crystal	theory	remark	thermochemical threshold energy at 0 K [eV]
the gas-phase ion-pair formation e⁻ + MoCp(OMe) → Mo(OMe)⁺ + Cp⁻ + e⁻	B2GP-PLYP-D3(BJ)//ωB97X-D3(BJ)	not checked against measurements	9.67